Simulation summary

GeH4 adsorbed on the Ru(0001)(2×2)-O surface with O in hcp hollows at 1/4 ML (coverage 0.99 per nm², reacted: split into GeH3 (on Ru) and H (on Ru), 1 Ge-H bond opened) was studied in r2SCAN+rVV10, where its net Bader charge on the adsorbate's original atoms equals -0.11 e and its work function change on adsorption equals -0.23 eV.